Crystal & Case & Functional & Remark & Transition-state destabilisation relative to the clean surface, both energies referenced to the gas (positive = less stable) [eV] \\
\hline
CH$_{3}$OH* → CH$_{2}$OH* + H* on Ir(111) precovered with 2.9 CH$_{2}$CHCH$_{2}$/nm² & A = 1.03 nm² & RPBE//rev-vdW-DF2 & it binds differently on the clean surface & 0.69 \\